Computed values

Crystal & System & Theory & Remark & E_diss at 0 K [eV] \\
\hline
CO⁺ formation by elimination of neutral GaH₃ from gas-phase GaH₃(CO)⁺ & - & ωB97M-V//ωB97X-D3(BJ) & not checked against measurements & 4.66 \\
the gas-phase dissociation Cu(acac)(N2)⁺ → Cu(acac)⁺ + N2 & acac: acetylacetonato & ωB97M-V//ωB97X-D3(BJ) & not checked against measurements; the double hybrid and the other functionals disagree & 0.63 \\
gas-phase dissociation Fe(CO)4(NCMe)⁺ → Fe(CO)4 + MeCN⁺ & NCMe: acetonitrile & ωB97M-V//ωB97X-D3(BJ) & not checked against measurements; the double hybrid and the other functionals disagree; far from the other functionals; a ground state's spin is unsure & 6.55 \\
gas-phase reaction W(N₂)⁺ → W + N₂⁺ & - & ωB97M-V//ωB97X-D3(BJ) & not checked against measurements; unsure, as CCSD(T) disagrees; includes a large, rough spin-orbit shift; a ground state's spin is unsure & 9.60 \\
the gas-phase dissociation GaCl(NMe2)2⁺ → GaCl(NMe2)⁺ + NMe2 & - & ωB97M-V//ωB97X-D3(BJ) & not checked against measurements & 2.50 \\
gas-phase dissociation SiCl2(thf)⁻ (in loosely held pieces) → SiCl(thf) + Cl⁻ & thf: tetrahydrofuran & ωB97M-V//ωB97X-D3(BJ) & not checked against measurements & 1.57 \\
the gas-phase dissociation Cu(NHMe)⁺ → Cu⁺ + NHMe & - & ωB97M-V//ωB97X-D3(BJ) & not checked against measurements & 2.72 \\
the gas-phase dissociation LaCl3(C2H4)⁻ → LaCl2(C2H4)⁻ + Cl & - & ωB97M-V//ωB97X-D3(BJ) & not checked against measurements & 4.90 \\
gas-phase dissociation Hguan⁺ → CH3CHNC(N(CH3)2)NHCH(CH3)2 + CH3⁺ & parent molecule: N,N'-diisopropyl-N'',N''-dimethylguanidine & ωB97M-V//ωB97X-D3(BJ) & not checked against measurements & 5.84 \\
the gas-phase dissociation GeF3(OH)⁻ → GeF3⁻ + OH & - & ωB97M-V//ωB97X-D3(BJ) & not checked against measurements & 1.65 \\
gas-phase dissociation TiCpH2⁻ → TiCpH + H⁻ & - & ωB97M-V//ωB97X-D3(BJ) & not checked against measurements & 2.64 \\
gas-phase reaction WHF⁻ → WH⁻ + F & - & ωB97M-V//ωB97X-D3(BJ) & not checked against measurements; a ground state's spin is unsure & 5.98 \\
[NClBr]⁻ (loose complex) → Cl⁻ + NBr in the gas phase & - & ωB97M-V//ωB97X-D3(BJ) & not checked against measurements & 0.78 \\
gas-phase dissociation BMe(NEt2)⁺ → BMe⁺ + NEt2 & - & ωB97M-V//ωB97X-D3(BJ) & not checked against measurements & 7.50 \\
gas-phase dissociation Nb(NtBu)Br⁻ → Nb(NtBu)⁻ + Br & - & ωB97M-V//ωB97X-D3(BJ) & not checked against measurements & 4.65 \\
gas-phase dissociation AlBr3(thf)⁻ (in loosely held pieces) → AlBr2(thf) + Br⁻ & thf: tetrahydrofuran & ωB97M-V//ωB97X-D3(BJ) & not checked against measurements & 1.54 \\
the gas-phase dissociation TiCl3(NHtBu)⁻ → TiCl3 + NHtBu⁻ & - & ωB97M-V//ωB97X-D3(BJ) & not checked against measurements & 4.82 \\
gas-phase dissociation WCpH2⁻ → WCpH⁻ + H & - & ωB97M-V//ωB97X-D3(BJ) & not checked against measurements; unsure, as CCSD(T) disagrees & 3.15 \\
gas-phase dissociation SnMeBr⁺ → SnBr + CH3⁺ & - & ωB97M-V//ωB97X-D3(BJ) & not checked against measurements & 3.64 \\
the gas-phase dissociation GeCl3(NHMe)⁻ → GeCl3⁻ + NHMe & - & ωB97M-V//ωB97X-D3(BJ) & not checked against measurements & 0.87 \\
gas-phase dissociation AlMe2(OPh)⁻ → AlMe(OPh) + CH3⁻ & - & ωB97M-V//ωB97X-D3(BJ) & not checked against measurements & 3.73 \\
reaction H₂NCH₂CH₂NH₂⁺(g) → NH₂CHCH₂NH₂(g) + H⁺(g) & parent molecule: ethylenediamine & ωB97M-V//ωB97X-D3(BJ) & not checked against measurements & 9.24 \\
the gas-phase dissociation Htriaz⁻ → (CH3)2CHNN⁻ (as loosely held pieces) + NHiPr & parent molecule: 1,3-diisopropyltriazene & ωB97M-V//ωB97X-D3(BJ) & not checked against measurements; more diffuse functions might bind the anion more; the ion is at best metastable & 0.70 \\
the gas-phase dissociation NiF(OH)⁺ → Ni(OH) + F⁺ & - & ωB97M-V//ωB97X-D3(BJ) & not checked against measurements & 11.45 \\